Calculated properties

formula & symmetry & system & theory & remark & result \\
\hline
Ru$_6$IrAg & P4/mmm, tetragonal & - & r²SCAN+D3(BJ)-ATM & - & average DOS within approximately ±0.4 eV of the Fermi level 1.122 states/eV per atom \\
Ti4GeN2 & Cmcm & Sn substituting for Ge, 1 in 6 & DFT-LDA & - & average DOS within approximately ±0.4 eV of the Fermi level 0.511 states/eV per atom \\
NiRhF$_6$ & R$\bar{3}$, rhombohedral & neutral F self-interstitial, simulation box of 32 atoms & GGA-PBEsol & - & average DOS within approximately ±0.4 eV of the Fermi level 0.593 states/eV per atom; spin polarization around the Fermi energy -41.32 %; net spin magnetisation per cell 10.91 μ_B; maximum local spin moment 1.745 μ_B \\
BaCuMnSe$_3$ & Cmcm, orthorhombic & neutral Mn self-interstitial, simulation box of 36 atoms & r2SCAN meta-GGA & - & average DOS within approximately ±0.4 eV of the Fermi level 0.366 states/eV per atom; spin polarization around the Fermi energy 83.19 %; net spin magnetisation per cell 31 μ_B; maximum local spin moment 4.329 μ_B \\
ZrTi$_2$V$_3$C$_6$ & P$\bar{1}$, triclinic & neutral vacant C site (next to 2 Ti, 3 V and 1 Zr), simulation box of 24 atoms & GGA-PBEsol & - & average DOS within approximately ±0.4 eV of the Fermi level 0.410 states/eV per atom \\
Ir2RhGa6 & P-3m1 & - & HSE06 hybrid DFT & - & average DOS within approximately ±0.4 eV of the Fermi level 0.357 states/eV per atom \\
IrNiCu$_2$Al$_4$ & Cmm2, orthorhombic & substitutional Ag impurity at the Ir site, substituted fraction x = 1/4 & HSE06 hybrid DFT & - & average DOS within approximately ±0.4 eV of the Fermi level 0.223 states/eV per atom \\
CaPd$_{12}$Sn$_3$ & P4/mmm, tetragonal & substitutional Ga impurity at the Sn site (site 2 of 2), substituted fraction x = 1/6 & DFT-LDA & - & average DOS within approximately ±0.4 eV of the Fermi level 0.621 states/eV per atom \\
TiNb2Sb & P42/mmc & - & HSE12 & - & average DOS within approximately ±0.4 eV of the Fermi level 0.715 states/eV per atom \\
Ta$_3$WS$_6$Te$_2$ & P1, triclinic & - & BEEF-vdW & - & average DOS within approximately ±0.4 eV of the Fermi level 0.527 states/eV per atom \\
Fe$_3$Co$_4$Al & P4/mmm, tetragonal & substitutional Cd impurity at the Al site, substituted fraction x = 1/4 & GGA-PBEsol & - & average DOS within approximately ±0.4 eV of the Fermi level 0.644 states/eV per atom; net spin magnetisation per cell 56.13 μ_B; maximum local spin moment 2.785 μ_B \\
Ca$_2$Pd$_3$Zn & R$\bar{3}$m, rhombohedral & substitutional Zr impurity at the Ca site, substituted fraction x = 1/8 & r²SCAN+SOC & - & average DOS within approximately ±0.4 eV of the Fermi level 0.438 states/eV per atom \\
IrB & Pnma & - & DFT-LDA & - & average DOS within approximately ±0.4 eV of the Fermi level 0.133 states/eV per atom \\
ZrMoN$_2$ & R$\bar{3}$, rhombohedral & neutral vacant Mo site (site 2 of 2), simulation box of 48 atoms & DFT-LDA & doubtful: a reported test of magnetic order or of stability may not show what is said of it & average DOS within approximately ±0.4 eV of the Fermi level 0.336 states/eV per atom \\
PtAuBi$_6$ & C2/m, monoclinic & - & AM05 & - & average DOS within approximately ±0.4 eV of the Fermi level 0.492 states/eV per atom \\
Ta$_5$W$_3$ & R32, rhombohedral & - & HSE06 hybrid DFT & - & average DOS within approximately ±0.4 eV of the Fermi level 0.704 states/eV per atom \\
ordered Hf$_{0.5}$Zr$_{0.5}$Ir$_3$ & P4/mmm, tetragonal & substitutional W impurity at the Zr site, substituted fraction x = 1/4 & HSE06 hybrid DFT & - & average DOS within approximately ±0.4 eV of the Fermi level 0.420 states/eV per atom \\
Ca$_2$Pt$_3$PdSi$_4$ & C222, orthorhombic & - & r2SCAN meta-GGA & - & average DOS within approximately ±0.4 eV of the Fermi level 0.393 states/eV per atom \\
Sc$_5$PtAu$_4$ & P4/mmm, tetragonal & substitutional Mg impurity at the Sc site (site 2 of 3), substituted fraction x = 1/20 & SG4 & - & average DOS within approximately ±0.4 eV of the Fermi level 0.766 states/eV per atom \\
Mo$_4$C$_3$Si & Pmm2, orthorhombic & substitutional B impurity at the C site (site 2 of 3), B doping level: 16.7% & r2SCAN meta-GGA & - & average DOS within approximately ±0.4 eV of the Fermi level 0.417 states/eV per atom \\
Pt7Cu & Fm-3m & - & GGA-PBEsol & - & average DOS within approximately ±0.4 eV of the Fermi level 1.155 states/eV per atom \\
ScHfPt$_4$In$_2$ & P$\bar{6}$m2, hexagonal & neutral vacant Hf site, simulation box of 32 atoms & r2SCAN meta-GGA & - & average DOS within approximately ±0.4 eV of the Fermi level 0.487 states/eV per atom \\
AuLi$_4$ & I4/m, tetragonal & - & optB86b-vdW & - & average DOS within approximately ±0.4 eV of the Fermi level 0.350 states/eV per atom \\
W & Im-3m & Pb substituting for W, 1 in 54 & HSE06 hybrid DFT & doubtful & average DOS within approximately ±0.4 eV of the Fermi level 0.353 states/eV per atom \\